Computed values

Calculations on Mg₂TeSe (P4̄m2) with DFT-PBEsol (remark: doubtful: it includes the strain energy of another functional's geometry) yield an enthalpy of mixing ΔH_mix from the F4̄3m end members MgTe and MgSe of 17.68 meV/atom.